Simulation summary

Crystal, Symmetry, System, Theory, Remark, Result
Co5N8, F-43m, -, optB88-vdW, -, D(E) averaged from about 0.4 eV below to about 0.4 eV above E_F 0.635 states/eV per atom; electron spin polarization in an energy window around E_F 1.15 %; maximum site-projected spin moment 0.161 μB
Sr3VMoO7, I4mm, -, r2SCAN meta-GGA, doubtful, D(E) averaged from about 0.4 eV below to about 0.4 eV above E_F 0.277 states/eV per atom; electron spin polarization in an energy window around E_F 29.77 %; maximum site-projected spin moment 1.254 μB
MnFe3Ni3Co, Pmm2, -, r2SCAN meta-GGA, -, D(E) averaged from about 0.4 eV below to about 0.4 eV above E_F 0.788 states/eV per atom; electron spin polarization in an energy window around E_F -63.56 %; maximum site-projected spin moment 3.448 μB
Mn2AuIn, P4/mmm, -, DFT (PBE), -, D(E) averaged from about 0.4 eV below to about 0.4 eV above E_F 0.590 states/eV per atom; maximum site-projected spin moment 3.665 μB
Re2MoO9, P4/mmm, -, DFT (PBE), -, D(E) averaged from about 0.4 eV below to about 0.4 eV above E_F 0.165 states/eV per atom
IrRu7Ge2Si6, Pm, -, DFT (PBEsol), -, D(E) averaged from about 0.4 eV below to about 0.4 eV above E_F 0.591 states/eV per atom
Ni5Ge3, C2/c, -, DFT-LDA, -, D(E) averaged from about 0.4 eV below to about 0.4 eV above E_F 0.524 states/eV per atom
PtSSe, P3m1, "uniaxial strain ∥ [1-100]: +2%, transverse dimensions constant", optB88-vdW, -, D(E) averaged from about 0.4 eV below to about 0.4 eV above E_F 0.207 states/eV per atom
Nb2TiVS8, Cm, -, r2SCAN meta-GGA, -, D(E) averaged from about 0.4 eV below to about 0.4 eV above E_F 0.368 states/eV per atom; electron spin polarization in an energy window around E_F 34.32 %; maximum site-projected spin moment 1.552 μB
CsW2N6, Fd-3m, -, DFT (PBE), -, D(E) averaged from about 0.4 eV below to about 0.4 eV above E_F 1.015 states/eV per atom
NbW3S8, P-6m2, -, GFN1-xTB (tight binding), -, D(E) averaged from about 0.4 eV below to about 0.4 eV above E_F 0.260 states/eV per atom; arithmetic mean of the Voigt and Reuss shear moduli 27.71 GPa; Hill Young's modulus E_H 72.09 GPa; elastic stiffness c11 179.8 GPa; elastic stiffness c12 40.85 GPa; elastic stiffness c13 14.71 GPa
Co2PtPd, P4mm, -2.4% isotropic strain within the (110) plane, r2SCAN+rVV10, -, D(E) averaged from about 0.4 eV below to about 0.4 eV above E_F 0.826 states/eV per atom; electron spin polarization in an energy window around E_F -66.60 %; maximum site-projected spin moment 2.212 μB
Pd8SiGe3, P-6m2, in the unit cell of Ni8SiGe3, DFT (PBE), -, D(E) averaged from about 0.4 eV below to about 0.4 eV above E_F 0.335 states/eV per atom
HfZrC2, Fd-3m, -, r2SCAN meta-GGA, -, D(E) averaged from about 0.4 eV below to about 0.4 eV above E_F 0.133 states/eV per atom
W2MoO9, P4/mmm, P = 10 GPa, DFT (PBE), -, D(E) averaged from about 0.4 eV below to about 0.4 eV above E_F 0.089 states/eV per atom
Sr3ZnIrO6, R-3c, -, DFT (PBE), doubtful, D(E) averaged from about 0.4 eV below to about 0.4 eV above E_F 0.342 states/eV per atom; electron spin polarization in an energy window around E_F -46.29 %
Ta3CN2, Imm2, "[001], [100] shear strain component = +3.38%", DFT (PBE), -, D(E) averaged from about 0.4 eV below to about 0.4 eV above E_F 0.229 states/eV per atom
Nb2CN, R-3m, -, DFT (PBEsol), -, D(E) averaged from about 0.4 eV below to about 0.4 eV above E_F 0.423 states/eV per atom
TiSn3Se8, P2/m, +2.25% biaxial strain in the (100) plane, PBE+D3(BJ), -, D(E) averaged from about 0.4 eV below to about 0.4 eV above E_F 0.423 states/eV per atom; strain energy E_s 7.314 meV per atom; mean biaxial stress (tension positive) 2.010 GPa
VCrMo4N6, P3m1, -, DFT (PBE), -, D(E) averaged from about 0.4 eV below to about 0.4 eV above E_F 0.564 states/eV per atom
PtNi7Ge7Si, Cm, +0.8% biaxial strain in the (001) plane, DFT (PBEsol), -, D(E) averaged from about 0.4 eV below to about 0.4 eV above E_F 0.316 states/eV per atom; strain energy E_s 1.134 meV per atom; mean biaxial stress (tension positive) 1.479 GPa
Hf6TaSi7, C2/m, -, RPBE, -, D(E) averaged from about 0.4 eV below to about 0.4 eV above E_F 0.342 states/eV per atom
PbBiO3, Pm-3m, -, DFT (PBE), -, D(E) averaged from about 0.4 eV below to about 0.4 eV above E_F 0.147 states/eV per atom
Cu3GeO4, C2/m, in the unit cell of Sn3GeO4, r2SCAN+rVV10, -, D(E) averaged from about 0.4 eV below to about 0.4 eV above E_F 0.374 states/eV per atom